{"compound": "KCrSe₂", "space_group": "R3̄m", "method": "r2SCAN meta-GGA", "mean Bader basin volume (K) [Å³]": 20.8, "mean Bader basin volume (Cr) [Å³]": 11.2, "mean Bader basin volume (Se) [Å³]": 31.1}
{"compound": "ordered Na₀.₅Li₀.₅Al₂SiO₆H", "space_group": "C2", "method": "r2SCAN meta-GGA", "formation energy [eV per atom]": -2.83}
{"compound": "LaZn₃Ge₂", "space_group": "C2/m", "method": "r2SCAN meta-GGA", "volume [Å³ per atom]": 19.2}
{"compound": "La₈CoPdPt₂", "space_group": "P2/m", "method": "r2SCAN meta-GGA", "states at Fermi level with spin-orbit coupling [per eV per atom]": 0.69}
{"compound": "TlGaP₂S₇", "space_group": "C2", "method": "r2SCAN meta-GGA", "volume [Å³ per atom]": 24.0}
{"compound": "La₂AgAuZn₄", "space_group": "Amm2", "method": "r2SCAN meta-GGA", "resistivity times mean free path along worst axis [×10⁻¹⁶ Ω m²]": 19.0}
{"compound": "LuBi₂O₄Br", "space_group": "P4/mmm", "method": "r2SCAN meta-GGA", "electron density of states mass [m_e]": 0.28, "effective density of conduction states at 300 K [per cm³]": 3.6e+18, "distance to the next conduction band [eV]": 2.05, "hole mass [m_e]": 1.0, "hole density of states mass [m_e]": 2.2, "effective density of valence states at 300 K [per cm³]": 8.4e+19}
{"compound": "LiInThBr₆", "space_group": "P3̄1c", "method": "r²SCAN+rVV10 shifted to the HSE06 gap", "onset of direct absorption at 1 per μm [eV]": 3.93, "theoretical onset above band gap [eV]": 0.38, "onset of direct absorption at 10 per μm [eV]": 4.16, "direct absorption at 589 nm [per μm]": 0.00, "efficiency of an ideal solar cell 0.5 μm thick by direct absorption [%]": 0.1}
{"compound": "Sc2TiNi2", "space_group": "Immm", "method": "r2SCAN meta-GGA", "colour CIELAB (L*)": 78, "colour CIELAB (a*)": 4, "colour CIELAB (b*)": 3, "colour CIELAB (C*)": 5}
{"compound": "NiPS4", "space_group": "P-1", "method": "r²SCAN+rVV10", "elastic constant (C24) [GPa]": 27.5, "elastic constant (C25) [GPa]": -11.5, "elastic constant (C26) [GPa]": -14.3, "elastic constant (C34) [GPa]": 25.7, "elastic constant (C35) [GPa]": -10.5, "elastic constant (C36) [GPa]": -11.6}
{"compound": "In₃Ga₁₁", "space_group": "Immm", "method": "r2SCAN meta-GGA", "unscreened plasma energy of free electrons [eV]": 7.05, "least unscreened plasma energy over polarisations [eV]": 5.95, "lowest plasmon [eV]": 12.90, "plasmonic quality −ε1/ε2 at 633 nm": 1.8, "sunlight absorbed by an opaque piece [%]": 12, "daylight through a 10 nm film [%]": 9}
{"compound": "RbAgAl2Cl8", "space_group": "P-3", "method": "r²SCAN+rVV10", "nearest neighbours (Al–Cl) [Å]": 2.14, "nearest neighbours (Ag–Cl) [Å]": 2.73, "nearest neighbours (Rb–Cl) [Å]": 3.63}
{"compound": "V₁₁CrB₈", "space_group": "P2/m", "method": "r2SCAN meta-GGA", "reflectance (450 nm) [%]": 52, "reflectance (550 nm) [%]": 52, "reflectance (633 nm) [%]": 55, "reflectance (650 nm) [%]": 55}
{"compound": "CoGaAlO4", "space_group": "P4122", "method": "r²SCAN+U", "bulk over shear modulus": 2.26, "longitudinal sound speed [km/s]": 7.87, "transverse sound speed [km/s]": 4.15, "mean sound speed [km/s]": 4.64, "Debye temperature [K]": 642, "minimum lattice thermal conductivity [W/(m K)]": 1.9}
{"compound": "ZnBe₃Se₄", "space_group": "P4̄3m", "method": "r2SCAN meta-GGA", "shear modulus [GPa]": 47.2, "Young's modulus [GPa]": 117, "Poisson ratio": 0.24, "density [g/cm³]": 4.57, "hydrostatic bulk modulus [GPa]": 75.7, "universal anisotropy index": 0.41}
{"compound": "La₆BiP₂Te₃", "space_group": "C2/m", "method": "r²SCAN+rVV10", "states at the Fermi level [per eV per atom]": 0.38}
{"compound": "K₂TeI₄Cl₂", "space_group": "C2/m", "method": "r²SCAN+rVV10", "field gradient Vzz (I) [×10²¹ V/m²]": 56.7, "field gradient's asymmetry (I)": 0.09, "quadrupole coupling size (I) [MHz]": 944, "highest NQR line (I) [MHz]": 283, "field gradient Vzz (Cl) [×10²¹ V/m²]": 16.9, "field gradient's asymmetry (Cl)": 0.02}
{"compound": "SrAl₃", "space_group": "Pmmn", "method": "r2SCAN meta-GGA", "colour CIELAB (L*)": 83, "colour CIELAB (a*)": 0.00, "colour CIELAB (b*)": -3, "colour CIELAB (C*)": 3}
{"compound": "SrSc₂Te₄", "space_group": "Pnma", "method": "r²SCAN+rVV10", "bulk modulus [GPa]": 49}
{"compound": "K₂Cr₂SiSe₆", "space_group": "C2/m", "method": "r²SCAN+rVV10", "energy above hull [meV/atom]": 47, "cohesive energy [eV/atom]": 3.72, "density [g/cm³]": 4.25}
{"compound": "KNiPaS₄", "space_group": "P1̄", "method": "HSE06 hybrid DFT", "theoretical least direct gap [eV]": 2.16, "theoretical band gap with spin-orbit coupling [eV]": 2.14}
{"compound": "Sc₄CoRh₂Pd", "space_group": "R3̄m", "method": "r2SCAN meta-GGA", "magnetic moment [μB per atom]": 0.14}
{"compound": "BaSr2PbI8", "space_group": "P2/m", "method": "r²SCAN+rVV10", "energy above hull [meV/atom]": 57, "cohesive energy [eV/atom]": 3.36, "density [g/cm³]": 4.51, "formation energy with spin-orbit coupling [eV/atom]": -1.586}
{"compound": "La₃Ni₂Au₄", "space_group": "C2/m", "method": "r2SCAN meta-GGA", "permittivity at 633 nm (ε1)": -2.6, "permittivity at 633 nm (ε2)": 15}